At the HISS level, O-vacancy defect near the interface of an amorphous HfO₂ film on amorphous In₂O₃ (2.0 Å deep in a-HfO₂, measured from interface 1) (remark: one site in one model; shallow levels aren't counted; a lower structure may be missing) shows a q for E_VBM ≤ EF ≤ E_CBM in a-In₂O₃ of 2 e.